Simulation summary

Crystal; System; Functional; Remark; Result
a 2-atom Ir cluster on bare Ge(100), with buckled dimers (p(2×2)); lowest form found, including any reaction with the surface; rev-vdW-DF2; "the same calculation in r2SCAN+rVV10 missed its lab check; may include a change of the surface itself; an atom lies within the surface; it reacts with the surface, and a lower structure may well be missing"; E_b/n relative to isolated adatoms (positive = attractive) 0.01 eV
3-atom Mn cluster on a free-standing MoS₂ monolayer with 1/16 of the top-layer S atoms removed; lowest-energy structure found, unreacted with the surface; DFT-PBEsol; "the same calculation in r2SCAN+rVV10 missed its lab check; each separated part has a vacancy of its own; rests on an intact structure that is metastable against reacting with the surface; the flat form isn't level"; "E_b/n relative to isolated adatoms (positive = attractive) -0.83 eV; energy required to detach a single atom from the cluster onto the bare surface as an isolated adatom -0.68 eV"
Pd_3 on single-layer MoSe₂; lowest-energy structure found, unreacted with the surface; rev-vdW-DF2; the same calculation in r2SCAN+rVV10 missed its lab check; "E_b/n relative to isolated adatoms (positive = attractive) 0.18 eV; energy required to detach a single atom from the cluster onto the bare surface as an isolated adatom 0.43 eV; energy per metal atom referenced to the bulk phase of the metal 1.68 eV; E_b/n relative to isolated gas-phase atoms (positive = bound) 2.34 eV"
Pd_5 on F-terminated TiN(111), F filling every site of the next N layer; lowest-energy structure found, unreacted with the surface; r2SCAN+rVV10; "this method missed its lab check; rests on an intact structure that is metastable against reacting with the surface; an idealized termination"; "E_b/n relative to isolated adatoms (positive = attractive) 1.11 eV; energy required to detach a single atom from the cluster onto the bare surface as an isolated adatom 1.54 eV; E_b/n relative to isolated gas-phase atoms (positive = bound) 2.22 eV; energy required to break up into separate 3- and 2-atom clusters on the surface 3.86 eV"
Pt_2 on H-terminated Si(100)-(2×1), one H per dimer atom; lowest-energy motif found, surface reactions not excluded; r2SCAN+rVV10; "this method missed its lab check; an atom lies within the surface; the lowest form lies wholly beneath the top layer; it reacts with the surface, and a lower structure may well be missing"; "E_b/n relative to isolated adatoms (positive = attractive) 0.07 eV; energy per metal atom referenced to the bulk phase of the metal 0.64 eV"
Sb3 adsorbed on clean wurtzite ZnO(101̄0); lowest-energy structure found, unreacted with the surface; DFT-PBEsol; the same calculation in r2SCAN+rVV10 missed its lab check; "E_b/n relative to isolated adatoms (positive = attractive) 0.97 eV; energy required to detach a single atom from the cluster onto the bare surface as an isolated adatom 1.03 eV; E_b/n relative to isolated gas-phase atoms (positive = bound) 2.82 eV"
Co_3 cluster on α-cristobalite SiO₂(101) (4.9 Si-H/nm²); lowest-energy structure found, unreacted with the surface; DFT-PBEsol; "the same calculation in r2SCAN+rVV10 missed its lab check; rests on an intact structure that is metastable against reacting with the surface; the flat form may be barely stable, or a saddle; the heaped form may be barely stable, or a saddle"; "E_b/n relative to isolated adatoms (positive = attractive) 2.48 eV; energy required to detach a single atom from the cluster onto the bare surface as an isolated adatom 3.98 eV; energy per metal atom referenced to the bulk phase of the metal 2.92 eV; E_b/n relative to isolated gas-phase atoms (positive = bound) 2.90 eV"
a 2-atom Al cluster on bare RuO2(110); lowest form found, unreacted with the surface; RPBE; "the same calculation in r2SCAN+rVV10 missed its lab check; rests on an intact structure that is metastable against reacting with the surface; the slab's magnetism may be an artefact"; "E_b/n relative to isolated adatoms (positive = attractive) 0.37 eV; energy required to detach a single atom from the cluster onto the bare surface as an isolated adatom 0.74 eV; energy per metal atom referenced to the bulk phase of the metal -1.13 eV; E_b/n relative to isolated gas-phase atoms (positive = bound) 4.28 eV"
Pd cluster with 3 atoms on Rh(111); lowest-energy structure found, unreacted with the surface; DFT-PBEsol; the same calculation in r2SCAN+rVV10 missed its lab check; "E_b/n relative to isolated adatoms (positive = attractive) 0.28 eV; energy required to detach a single atom from the cluster onto the bare surface as an isolated adatom 0.54 eV; energy per metal atom referenced to the bulk phase of the metal 0.44 eV; E_b/n relative to isolated gas-phase atoms (positive = bound) 4.00 eV"
adsorbed In2 cluster on the basal plane of monolayer 1T-PtSe₂; lowest-energy structure found, unreacted with the surface; rev-vdW-DF2; the same calculation in r2SCAN+rVV10 missed its lab check; "E_b/n relative to isolated adatoms (positive = attractive) -0.02 eV; energy required to detach a single atom from the cluster onto the bare surface as an isolated adatom -0.03 eV; E_b/n relative to isolated gas-phase atoms (positive = bound) 1.80 eV"
a 2-atom Pt cluster on Mo(110), with half a layer of O in threefold hollows (2×1); lowest form found, including any reaction with the surface; RPBE; "the same calculation in r2SCAN+rVV10 missed its lab check; may include a change of the surface itself; it reacts with the surface, and a lower structure may well be missing"; "E_b/n relative to isolated adatoms (positive = attractive) 0.09 eV; energy per metal atom referenced to the bulk phase of the metal 0.05 eV; E_b/n relative to isolated gas-phase atoms (positive = bound) 4.78 eV"
W_3 on single-layer WS₂; lowest-energy structure found, unreacted with the surface; rev-vdW-DF2; "the same calculation in r2SCAN+rVV10 missed its lab check; the intact adatom is only metastable; rests on an intact structure that is metastable against reacting with the surface"; E_b/n relative to isolated adatoms (positive = attractive) 2.78 eV
Au_n (n = 3) on bare rutile-phase TiO₂(110); lowest-energy structure found, unreacted with the surface; rev-vdW-DF2; "the same calculation in r2SCAN+rVV10 missed its lab check; depends on the slab's thickness"; "E_b/n relative to isolated adatoms (positive = attractive) 1.28 eV; energy required to detach a single atom from the cluster onto the bare surface as an isolated adatom 1.33 eV; energy per metal atom referenced to the bulk phase of the metal 1.33 eV; E_b/n relative to isolated gas-phase atoms (positive = bound) 2.04 eV"
4-atom Mg nanocluster on the (0001) face of 4H-SiC, with one hydrogen atom bound to each outermost silicon atom; lowest-energy structure found, unreacted with the surface; DFT-PBEsol; "the same calculation in r2SCAN+rVV10 missed its lab check; a larger cell may hold a lower, longer shape"; "E_b/n relative to isolated adatoms (positive = attractive) 0.44 eV; energy required to detach a single atom from the cluster onto the bare surface as an isolated adatom 0.92 eV; energy per metal atom referenced to the bulk phase of the metal 1.22 eV; E_b/n relative to isolated gas-phase atoms (positive = bound) 0.50 eV; energy required to break up into separate 2- and 2-atom clusters on the surface 1.31 eV"